Task: estimate the r2SCAN result for a Sn-on-Al substitution in rhombohedral perovskite lanthanum aluminium oxide.
Answer: closest tin–oxygen distance, charge state +1 2.00 Å and tin displacement from the lattice site in the +1 charge state 0.00 Å

Q: What does ωB97M-V//ωB97X-D3(BJ) give for the gas-phase dissociation SiCpF2⁻ (rearranged) → SiCpF⁻ (rearranged) + F (remark: not checked against measurements)?
A: The D(0 K) is 6.52 eV.

Task: estimate the r²SCAN-D4/SMD//B3LYP-D4 result for the aqueous cleavage of the Si-N bond of Si(NH2)F2-N(SiH3)2 (a cluster model of silicon nitride) by water (3 further explicit waters, in pure water, associative path) (remark: this method missed its lab check).
Answer: relative free energy ΔG of the adduct INT3 at 25 °C with the separated reactants as reference -14.0 kJ/mol, ΔG(TS4) vs. separated reactants (3 H transfers, 25 °C) 9.3 kJ/mol, ΔG of adduct intermediate IM4 with respect to the separate reactants at 25 °C -29.2 kJ/mol, relative free energy ΔG of the Si–N bond-breaking transition state TS5 at 25 °C (separated reactants taken as zero) -22.0 kJ/mol and free energy of the product complex with respect to the isolated reactants at 25 °C -66.2 kJ/mol

Task: estimate the ωB97X-D3(BJ) result for the transition structure for formation of HfHF$_{3}$ and SiH$_{3}$SiH$_{2}$F via gas-phase ligand exchange of HfF$_{4}$ with Si$_{2}$H$_{6}$ (S = 0 pathway).
Answer: imaginary frequency magnitude 202 cm-1, Hf–Si distance for the extra bond between the two reactants 3.03 Å, Hf–Si Mayer BO (additional inter-reactant bond) 0.17 and Hirshfeld partial charge summed over the first reactant's atoms -0.10 e

Task: estimate the PBE0-D3(BJ)//ωB97X-D3(BJ) result for the gas-phase dissociation SiI(OMe)2 → SiI(OMe) + OCH3 (remark: not checked against measurements).
Answer: BDE(0 K) 2.88 eV

Task: estimate the transition-state theory on optB88-vdW//r²SCAN+rVV10 result for HfCl4 adsorbed on a full inhibitor layer of 1-hexyne (bound by BuCCH → C6H9* + ½ H2; 6.1 per nm²) on bare Cu(111) (1.48 nm² cell, gas at 10 Pa) (remark: not checked against measurements; with estimated vibrations).
Answer: log10 of the equilibrium fractional coverage of the molecular (non-dissociated) precursor state at 250 °C, ignoring its reactions -9.3

Task: estimate the r2SCAN result for an O atom (bonded to 2 In and 2 Ga; 3.32 Å from the defect) at an O vacancy (charge 0; the missing O was bonded to 2 In and 1 Zn; nearest metals Zn at 1.7 Å, In at 1.8 Å, In at 2.3 Å, Ga at 3.2 Å and Ga at 3.2 Å) in a-InGaZnO$_{4}$ obtained at a quenching rate of 270 K ps⁻¹ (remark: such values missed their lab check; a learned potential made the glass).
Answer: C_Q(¹⁷O) 3.33 MHz and electric-field-gradient (EFG) asymmetry η 0.50

Q: What does r²SCAN with HSE06 band edges give for an In-on-Ba substitution in tetragonal barium metatitanate [P4mm, no. 99] (remark: the perfect host is probably unstable at 0 K; this method missed its lab check on levels)?
A: The zero-phonon line for hole capture in charge state 0 is 2.44 eV, the reorganization energy for hole capture by the q = 0 defect is 0.84 eV, the average vibrational quantum for hole capture by a center of charge 0 is 47 meV, the lower bound on the Huang–Rhys factor S for hole capture in charge state 0 is 18.0, the ΔE$_{b}$ (classical, nonradiative hole capture, q = 0) is 0.75 eV and the full width at half maximum of the emission band at room temperature for hole capture at charge 0 is 0.55 eV.